Computed values

## hexagonal InGaO3 [P63/mmc]
evGW0@r²SCAN results
calculated widest gap near the Fermi level: 3.524 eV
calculated gap between filled and empty levels: 3.524 eV
expt.: InGaO3 (β-Ga2O3 type, C2/m): band gap 3.3 eV (approximate)

## La2ZnO4 [P-1]
WC results
calculated widest gap near the Fermi level: 3.351 eV
calculated gap between filled and empty levels: 3.351 eV